Simulation summary

Calculations on 4H-Ge (P63/mmc) (at 8 GPa) with GFN1-xTB (tight binding) yield an enthalpy difference with respect to the cubic diamond structure of 5.440 meV per atom.